Q: What does hybrid DFT (HSE06) give for a (10-10) film of LiLaAg2P2 (about 15 Å thick (on the ordered crystal's own axes), with In for the outermost Ag)?
A: The theoretical energy gap is 0.0 eV.

Q: What does GW (G₀W₀@HSE06) give for a free-standing 2D crystal of AlAsSiS (P3m1) (3-layer)?
A: The theoretical energy gap is 1.7 eV.

Q: What does DFT (r2SCAN) give for substitutional La on the Ba site (next to 4 Ag and 3 Cu) in Ba₂AgCu (Pmc2₁) (site fraction 1/16)?
A: The density of states within about 0.4 eV of the Fermi energy is 0.715 states/eV per atom.

Task: estimate the DFT (r2SCAN) result for an AgAlSe₂(101) slab (P4₂/m) (film thickness 17.2 Å).
Answer: γ_surf 0.4 J m⁻²